DFT results

## SnRh<sub>15</sub>Ti<sub>4</sub> in P4/mmm, no. 123
r²SCAN results
electrons per atom (filled shells, Ti 3d): 2.7
band centre from the Fermi level (filled shells, Ti 3d): -2.38 eV
electrons per atom (filled shells, Rh 4d): 8.2
band centre from the Fermi level (filled shells, Rh 4d): -2.78 eV
electrons per atom (filled shells, Sn 5s): 1.4
band centre from the Fermi level (filled shells, Sn 5s): -8.04 eV

## C<sub>16</sub>H<sub>16</sub>N<sub>4</sub> in P-1, no. 2
r2SCAN+rVV10 results
electrons per atom (filled shells, C 2p): 2.7
band centre from the valence band top (filled shells, C 2p): -5.45 eV
electrons per atom (filled shells, H 1s): 0.7
band centre from the valence band top (filled shells, H 1s): -5.85 eV
electrons per atom (filled shells, N 2p): 3.6
band centre from the valence band top (filled shells, N 2p): -4.78 eV

## PtIr<sub>5</sub>La<sub>8</sub> in I-4, no. 82
r²SCAN results
electrons per atom (filled shells, La 5d): 2.1
band centre from the Fermi level (filled shells, La 5d): -2.48 eV
electrons per atom (filled shells, La 4f): 0.2
band centre from the Fermi level (filled shells, La 4f): -2.06 eV
electrons per atom (filled shells, Ir 5d): 8.1
band centre from the Fermi level (filled shells, Ir 5d): -2.27 eV

## Ag<sub>2</sub>FeSc<sub>8</sub> in C2/m, no. 12
r²SCAN results
electrons per atom (filled shells, Sc 3d): 1.9
band centre from the Fermi level (filled shells, Sc 3d): -1.15 eV
electrons per atom (filled shells, Fe 3d): 7.0
band centre from the Fermi level (filled shells, Fe 3d): -1.53 eV
electrons per atom (filled shells, Ag 4d): 9.7
band centre from the Fermi level (filled shells, Ag 4d): -5.38 eV

## CoZnGeO<sub>4</sub> in P4<sub>1</sub>22, no. 91
r2SCAN+U results
electrons per atom (filled shells, Ge 4p): 0.9
band centre from the valence band top (filled shells, Ge 4p): -5.60 eV
electrons per atom (filled shells, O 2p): 5.2
band centre from the valence band top (filled shells, O 2p): -3.71 eV

## RhNi<sub>2</sub>Te<sub>3</sub> in P2<sub>1</sub>/m, no. 11
r2SCAN+rVV10 results
electrons per atom (filled shells, Ni 3d): 8.9
band centre from the Fermi level (filled shells, Ni 3d): -2.17 eV
electrons per atom (filled shells, Rh 4d): 8.3
band centre from the Fermi level (filled shells, Rh 4d): -2.86 eV
electrons per atom (filled shells, Te 5s): 1.8
band centre from the Fermi level (filled shells, Te 5s): -11.99 eV

## HfAgTlSeS<sub>2</sub> in P2<sub>1</sub>/m, no. 11
r²SCAN results
electrons per atom (filled shells, Se 4p): 4.7
band centre from the valence band top (filled shells, Se 4p): -2.65 eV
electrons per atom (filled shells, S 3p): 4.7
band centre from the valence band top (filled shells, S 3p): -3.34 eV

## ordered YTa<sub>0.5</sub>Nb<sub>0.5</sub>Ge in P-4m2, no. 115
r²SCAN results
electrons per atom (filled shells, Y 4d): 2.1
band centre from the Fermi level (filled shells, Y 4d): -1.91 eV
electrons per atom (filled shells, Ta 5d): 3.9
band centre from the Fermi level (filled shells, Ta 5d): -1.92 eV
electrons per atom (filled shells, Nb 4d): 4.3
band centre from the Fermi level (filled shells, Nb 4d): -1.93 eV

## SnZn<sub>4</sub>Ag<sub>5</sub> in P4/mmm, no. 123
r²SCAN results
electrons per atom (filled shells, Sn 5p): 2.8
band centre from the Fermi level (filled shells, Sn 5p): -3.58 eV

## SnMo(PO4)2 in C2/m
r2SCAN+U results
electrons per atom (filled shells, P 3p): 1.0
band centre from the valence band top (filled shells, P 3p): -6.23 eV
electrons per atom (filled shells, O 2p): 5.0
band centre from the valence band top (filled shells, O 2p): -4.09 eV

## PdLaSbO<sub>6</sub> in P-31c, no. 163
r²SCAN results
electrons per atom (filled shells, La 5d): 1.0
band centre from the valence band top (filled shells, La 5d): -2.89 eV
electrons per atom (filled shells, La 4f): 0.2
band centre from the valence band top (filled shells, La 4f): -1.81 eV
electrons per atom (filled shells, Pd 4d): 7.8
band centre from the valence band top (filled shells, Pd 4d): -3.37 eV

## Hf4AlGe7 in I-4m2
r²SCAN results
electrons per atom (filled shells, Ge 4p): 2.7
band centre from the Fermi level (filled shells, Ge 4p): -3.81 eV

## Cs2RbK3Br6 in C2/m
r2SCAN+rVV10 results
electrons per atom (filled shells, Br 4p): 5.8
band centre from the valence band top (filled shells, Br 4p): -0.41 eV

## LaScMg4 in Cm
r²SCAN results
electrons per atom (filled shells, La 5d): 3.2
band centre from the Fermi level (filled shells, La 5d): -1.19 eV
electrons per atom (filled shells, La 4f): 0.1
band centre from the Fermi level (filled shells, La 4f): -0.69 eV
electrons per atom (filled shells, Sc 3d): 1.9
band centre from the Fermi level (filled shells, Sc 3d): -0.86 eV

## SnAlNb<sub>14</sub> in P4/mmm, no. 123
r²SCAN results
electrons per atom (filled shells, Nb 4d): 4.2
band centre from the Fermi level (filled shells, Nb 4d): -1.76 eV
electrons per atom (filled shells, Al 3p): 2.3
band centre from the Fermi level (filled shells, Al 3p): -2.52 eV
electrons per atom (filled shells, Sn 5s): 1.2
band centre from the Fermi level (filled shells, Sn 5s): -8.51 eV

## C<sub>10</sub>H<sub>8</sub>AgCuN<sub>5</sub>O<sub>8</sub> in P-1, no. 2
r2SCAN+rVV10 results
electrons per atom (filled shells, Ag 4d): 9.8
band centre from the valence band top (filled shells, Ag 4d): -1.82 eV
electrons per atom (filled shells, Cu 3d): 9.2
band centre from the valence band top (filled shells, Cu 3d): -2.52 eV
electrons per atom (filled shells, C 2p): 2.2
band centre from the valence band top (filled shells, C 2p): -6.20 eV

## AlScLa<sub>2</sub> in P2<sub>1</sub>/m, no. 11
r²SCAN results
electrons per atom (filled shells, La 5d): 2.5
band centre from the Fermi level (filled shells, La 5d): -1.29 eV
electrons per atom (filled shells, La 4f): 0.1
band centre from the Fermi level (filled shells, La 4f): -0.78 eV
electrons per atom (filled shells, Sc 3d): 1.6
band centre from the Fermi level (filled shells, Sc 3d): -0.91 eV

## AlPd<sub>4</sub>Y<sub>2</sub>Ge<sub>3</sub> in P-4m2, no. 115
r²SCAN results
electrons per atom (filled shells, Y 4d): 2.0
band centre from the Fermi level (filled shells, Y 4d): -2.41 eV
electrons per atom (filled shells, Pd 4d): 9.3
band centre from the Fermi level (filled shells, Pd 4d): -3.84 eV
electrons per atom (filled shells, Al 3p): 2.2
band centre from the Fermi level (filled shells, Al 3p): -3.41 eV

## Ba<sub>4</sub>GeSb in Pnma, no. 62
r²SCAN results
electrons per atom (filled shells, Ba 5p): 6.0
band centre from the Fermi level (filled shells, Ba 5p): -14.62 eV
electrons per atom (filled shells, Ge 4s): 1.8
band centre from the Fermi level (filled shells, Ge 4s): -7.49 eV
electrons per atom (filled shells, Ge 4p): 4.3
band centre from the Fermi level (filled shells, Ge 4p): -1.31 eV

## NbMnSn4 in P6222
r²SCAN results
electrons per atom (filled shells, Sn 5p): 2.6
band centre from the Fermi level (filled shells, Sn 5p): -3.13 eV

## PaYCa<sub>2</sub>Sb<sub>4</sub> in P2/m, no. 10
r2SCAN+rVV10 results
electrons per atom (filled shells, Sb 5p): 4.1
band centre from the valence band top (filled shells, Sb 5p): -1.71 eV

## Ag2CrO2 in P-3m1
r2SCAN+U results
electrons per atom (filled shells, Ag 4d): 9.8
band centre from the Fermi level (filled shells, Ag 4d): -4.01 eV
electrons per atom (filled shells, Cr 3d): 4.1
band centre from the Fermi level (filled shells, Cr 3d): -2.50 eV
electrons per atom (filled shells, O 2p): 5.0
band centre from the Fermi level (filled shells, O 2p): -3.91 eV

## CoGaAlO4 in P4122
r2SCAN+U results
electrons per atom (filled shells, Co 3d): 7.2
band centre from the valence band top (filled shells, Co 3d): -2.38 eV
electrons per atom (filled shells, Ga 4s): 0.5
band centre from the valence band top (filled shells, Ga 4s): -6.38 eV
electrons per atom (filled shells, Ga 4p): 0.7
band centre from the valence band top (filled shells, Ga 4p): -4.44 eV

## SnPt<sub>6</sub>Ba<sub>2</sub>P in C2/m, no. 12
r²SCAN results
electrons per atom (filled shells, Sn 5p): 3.0
band centre from the Fermi level (filled shells, Sn 5p): -3.67 eV
electrons per atom (filled shells, P 3p): 3.6
band centre from the Fermi level (filled shells, P 3p): -5.38 eV